Simulation summary

1. monoclinic HfO2, space group P21/c, with Ga on 12.5% and Nb on 12.5% of cation sites, fully relaxed, single Hf24Ga4Nb4O64 SQS: r2SCAN+rVV10 effective coordination number of Ga 5.3, mean bond length of Ga 1.990 Å, effective coordination number of Hf 6.6, mean bond length of Hf 2.115 Å, effective coordination number of Nb 6.3, mean bond length of Nb 2.027 Å
2. antipolar orthorhombic (Pbca) Hf0.5Zr0.5O2 with Al on 3.12% of the cation sites, Ga on 3.12% of the cation sites and compensating vacancies on 1.56% of the O sites, stress-free, one quasi-random Hf15Zr15AlGaO63 cell: r2SCAN+rVV10 effective coordination number of Ga 5.0, mean bond length of Ga 1.999 Å, effective coordination number of O 3.4, mean bond length of O 2.121 Å
3. w-GaN:Sc with Sc at 8.33% of cation sites, (0001) film, equibiaxial strain -3%, one SQS realization, cell contents Ga44Sc4N48: r2SCAN+rVV10 effective coordination number of Ga 4.0, mean bond length of Ga 1.921 Å, effective coordination number of Sc 4.0, mean bond length of Sc 2.034 Å, effective coordination number of N 4.0, mean bond length of N 1.928 Å
4. Y-doped zinc-blende GaN (16.7% of cations replaced), fully relaxed, single Ga40Y8N48 SQS: r2SCAN+rVV10 effective coordination number of Ga 4.0, mean bond length of Ga 1.961 Å, effective coordination number of Y 4.0, mean bond length of Y 2.207 Å, effective coordination number of N 3.8, mean bond length of N 1.980 Å
5. antipolar orthorhombic (Pbca) Hf0.5Zr0.5O2 with Ga on 12.5% of the cation sites and Ta on 12.5% of the cation sites, stress-free, one quasi-random Hf12Zr12Ga4Ta4O64 cell: r2SCAN+rVV10 effective coordination number of Ga 5.7, mean bond length of Ga 2.041 Å, effective coordination number of Hf 6.8, mean bond length of Hf 2.130 Å, effective coordination number of Zr 6.8, mean bond length of Zr 2.139 Å
6. wurtzite GaN with 8.33% Zn and 8.33% Ti on the cation sublattice, (0001) film, equibiaxial strain 0%, one SQS realization, cell contents Ga40Zn4Ti4N48: r2SCAN+rVV10 effective coordination number of Ga 4.0, mean bond length of Ga 1.944 Å, effective coordination number of Zn 4.0, mean bond length of Zn 2.022 Å, effective coordination number of Ti 4.0, mean bond length of Ti 1.927 Å
7. wurtzite GaN with Ca on 12.5% of the cation sites and compensating vacancies on 4.17% of the N sites, fully relaxed, single Ga42Ca6N46 SQS: r2SCAN+rVV10 effective coordination number of Ga 3.9, mean bond length of Ga 1.949 Å, effective coordination number of Ca 3.3, mean bond length of Ca 2.270 Å, effective coordination number of N 3.8, mean bond length of N 1.961 Å
8. zinc blende GaN with Ca on 25% of the cation sites and Ti on 25% of the cation sites, stress-free, one quasi-random Ga24Ca12Ti12N48 cell: r2SCAN+rVV10 effective coordination number of Ga 3.9, mean bond length of Ga 1.966 Å, effective coordination number of Ti 3.8, mean bond length of Ti 1.926 Å, effective coordination number of Ca 3.9, mean bond length of Ca 2.276 Å
9. layered hexagonal (held flat) GaN with Lu on 8.33% of the cation sites, clamped to the wurtzite phase's (0001) plane at +3% biaxial strain, one quasi-random Ga44Lu4N48 cell: r2SCAN+rVV10 effective coordination number of Ga 3.4, mean bond length of Ga 1.920 Å, effective coordination number of Lu 4.5, mean bond length of Lu 2.168 Å, effective coordination number of N 3.3, mean bond length of N 1.930 Å
10. vacancy-compensated Zr-doped rocksalt GaN (Zr on 18.8% and vacancies on 6.25% of all cation sites), fully relaxed, single Ga36Zr9N48 SQS: r2SCAN+rVV10 effective coordination number of Ga 5.3, mean bond length of Ga 2.090 Å, effective coordination number of Zr 5.7, mean bond length of Zr 2.186 Å, effective coordination number of N 5.1, mean bond length of N 2.114 Å
11. wurtzite GaN with Zn on 12.5% of the cation sites and compensating vacancies on 4.17% of the N sites, fully relaxed, single Ga42Zn6N46 SQS: r2SCAN+rVV10 effective coordination number of Ga 3.9, mean bond length of Ga 1.940 Å, effective coordination number of Zn 3.2, mean bond length of Zn 1.957 Å, effective coordination number of N 4.0, mean bond length of N 1.942 Å
12. wurtzite GaN with 12.5% Li and 12.5% Ta on the cation sublattice, fully relaxed, single Ga36Li6Ta6N48 SQS: r2SCAN+rVV10 effective coordination number of Ga 3.8, mean bond length of Ga 1.939 Å, effective coordination number of Ta 3.9, mean bond length of Ta 1.959 Å, effective coordination number of Li 3.7, mean bond length of Li 2.018 Å
13. layered hexagonal phase of GaN containing zinc at 12.5% and silicon at 12.5% of the cation sites, constrained to stay flat, fully relaxed, single Ga36Zn6Si6N48 SQS: r2SCAN+rVV10 effective coordination number of Ga 3.6, mean bond length of Ga 1.941 Å, effective coordination number of Si 4.0, mean bond length of Si 1.819 Å, effective coordination number of Zn 3.6, mean bond length of Zn 2.002 Å
14. h-BN-like GaN constrained to flat layers with 41.7% cation-site Sc forming continuous columns along [0001], supercell of Ga28Sc20N48, σij = 0 for all components: r2SCAN+rVV10 effective coordination number of Ga 4.2, mean bond length of Ga 2.011 Å, effective coordination number of Sc 4.7, mean bond length of Sc 2.135 Å, effective coordination number of N 4.3, mean bond length of N 2.059 Å
15. dysprosium-doped GaN, rocksalt phase, doping level 8.33% of cation sites, fully relaxed, single Ga44Dy4N48 SQS: r2SCAN+rVV10 effective coordination number of Ga 5.8, mean bond length of Ga 2.116 Å, effective coordination number of Dy 6.0, mean bond length of Dy 2.302 Å, effective coordination number of N 5.7, mean bond length of N 2.126 Å
16. yttrium-doped GaN, hexagonal BN-like polymorph with planarity enforced, 8.33% cation-site doping, +1% biaxial strain relative to the wurtzite phase's (0001) plane, one Ga44Y4N48 SQS cell: r2SCAN+rVV10 effective coordination number of Ga 3.1, mean bond length of Ga 1.874 Å, effective coordination number of Y 4.3, mean bond length of Y 2.189 Å, effective coordination number of N 3.0, mean bond length of N 1.880 Å
17. w-GaN:La with La at 41.7% of cation sites, fully relaxed, single Ga28La20N48 SQS: r2SCAN+rVV10 effective coordination number of Ga 3.8, mean bond length of Ga 1.979 Å, effective coordination number of La 4.0, mean bond length of La 2.387 Å, effective coordination number of N 3.0, mean bond length of N 2.042 Å
18. wurtzite GaN with Mg on 16.7% of the cation sites and Si on 16.7% of the cation sites, (0001) film at 0% biaxial strain, one quasi-random Ga32Mg8Si8N48 cell: r2SCAN+rVV10 effective coordination number of Ga 3.9, mean bond length of Ga 1.938 Å, effective coordination number of Mg 3.9, mean bond length of Mg 2.033 Å, effective coordination number of Si 3.9, mean bond length of Si 1.773 Å
19. w-GaN:Sc with Sc at 33.3% of cation sites, (0001) film, equibiaxial strain +2%, one SQS realization, cell contents Ga32Sc16N48: r2SCAN+rVV10 effective coordination number of Ga 4.0, mean bond length of Ga 1.974 Å, effective coordination number of Sc 4.0, mean bond length of Sc 2.095 Å, effective coordination number of N 3.9, mean bond length of N 2.006 Å
20. wurtzite GaN with Gd on 16.7% of the cation sites, (0001) film at +2% biaxial strain, one quasi-random Ga40Gd8N48 cell: r2SCAN+rVV10 effective coordination number of Ga 4.0, mean bond length of Ga 1.977 Å, effective coordination number of Gd 4.1, mean bond length of Gd 2.266 Å, effective coordination number of N 3.7, mean bond length of N 1.996 Å
21. wurtzite GaN with 8.33% Ca and 8.33% Si on the cation sublattice, fully relaxed, single Ga40Ca4Si4N48 SQS: r2SCAN+rVV10 effective coordination number of Ga 3.9, mean bond length of Ga 1.944 Å, effective coordination number of Ca 4.0, mean bond length of Ca 2.232 Å, effective coordination number of Si 3.9, mean bond length of Si 1.790 Å
22. wurtzite GaN with Zn on 16.7% of the cation sites and Hf on 16.7% of the cation sites, stress-free, one quasi-random Ga32Zn8Hf8N48 cell: r2SCAN+rVV10 effective coordination number of Ga 3.9, mean bond length of Ga 1.951 Å, effective coordination number of Zn 3.9, mean bond length of Zn 2.034 Å, effective coordination number of Hf 4.0, mean bond length of Hf 2.043 Å
23. polar orthorhombic (Pca21) Hf0.5Zr0.5O2 with Gd on 3.12% of the cation sites, Ga on 3.12% of the cation sites and compensating vacancies on 1.56% of the O sites, stress-free, one quasi-random Hf15Zr15GdGaO63 cell: r2SCAN+rVV10 effective coordination number of Ga 4.4, mean bond length of Ga 1.941 Å, effective coordination number of O 3.4, mean bond length of O 2.132 Å
24. wurtzite GaN with 16.7% Zn and 16.7% Si on the cation sublattice, (0001) film, equibiaxial strain +2%, one SQS realization, cell contents Ga32Zn8Si8N48: r2SCAN+rVV10 effective coordination number of Ga 3.9, mean bond length of Ga 1.953 Å, effective coordination number of Zn 3.8, mean bond length of Zn 2.029 Å, effective coordination number of Si 3.9, mean bond length of Si 1.785 Å
25. antipolar orthorhombic (Pbca) Hf0.5Zr0.5O2 with Ga on 6.25% of the cation sites and compensating vacancies on 1.56% of the O sites, clamped to the polar phase's (111) plane at -2% biaxial strain, in its own lowest orientation, one quasi-random Hf15Zr15Ga2O63 cell: r2SCAN+rVV10 effective coordination number of Ga 5.6, mean bond length of Ga 2.012 Å, effective coordination number of Hf 6.8, mean bond length of Hf 2.119 Å, effective coordination number of Zr 6.7, mean bond length of Zr 2.128 Å
26. wurtzite Ga0.75Sc0.25N with O on 6.25% of the anion sites and compensating vacancies on 2.08% of the cation sites, stress-free, one quasi-random Ga35Sc12N45O3 cell: r2SCAN+rVV10 effective coordination number of Ga 4.0, mean bond length of Ga 1.951 Å, effective coordination number of Sc 4.0, mean bond length of Sc 2.066 Å, effective coordination number of N 3.9, mean bond length of N 1.976 Å
27. w-GaN:Y with Y at 16.7% of cation sites, (0001) film, equibiaxial strain 0%, one SQS realization, cell contents Ga40Y8N48: r2SCAN+rVV10 effective coordination number of Ga 4.0, mean bond length of Ga 1.959 Å, effective coordination number of Y 4.0, mean bond length of Y 2.214 Å, effective coordination number of N 3.8, mean bond length of N 1.978 Å
28. B1-phase GaN with Ca occupying 12.5% and Hf occupying 12.5% of cation sites, fully relaxed, single Ga36Ca6Hf6N48 SQS: r2SCAN+rVV10 effective coordination number of Ga 4.3, mean bond length of Ga 2.027 Å, effective coordination number of Hf 5.5, mean bond length of Hf 2.183 Å, effective coordination number of Ca 5.7, mean bond length of Ca 2.413 Å
29. scandium-doped GaN, hexagonal BN-like polymorph with planarity enforced, 25% cation-site doping, -3% biaxial strain relative to the wurtzite phase's (0001) plane, one Ga36Sc12N48 SQS cell: r2SCAN+rVV10 effective coordination number of Ga 3.1, mean bond length of Ga 1.831 Å, effective coordination number of Sc 3.9, mean bond length of Sc 2.031 Å, effective coordination number of N 3.1, mean bond length of N 1.865 Å
30. gadolinium-doped Ga0.75Sc0.25N, rocksalt phase, doping level 8.33% of cation sites, fully relaxed, single Ga32Sc12Gd4N48 SQS: r2SCAN+rVV10 effective coordination number of Ga 5.3, mean bond length of Ga 2.115 Å, effective coordination number of Sc 5.8, mean bond length of Sc 2.211 Å, effective coordination number of Gd 5.9, mean bond length of Gd 2.332 Å
31. monoclinic (P21/c) ZrO2 with Ga on 12.5% of the cation sites and F on 6.25% of the anion sites, stress-free, one quasi-random Zr28Ga4O60F4 cell: r2SCAN+rVV10 effective coordination number of Ga 5.0, mean bond length of Ga 1.974 Å, effective coordination number of Zr 6.5, mean bond length of Zr 2.130 Å, effective coordination number of O 3.3, mean bond length of O 2.111 Å
32. wurtzite GaN with Zn on 8.33% of the cation sites and Hf on 8.33% of the cation sites, stress-free, one quasi-random Ga40Zn4Hf4N48 cell: r2SCAN+rVV10 effective coordination number of Ga 4.0, mean bond length of Ga 1.948 Å, effective coordination number of Zn 4.0, mean bond length of Zn 2.033 Å, effective coordination number of Hf 4.0, mean bond length of Hf 2.039 Å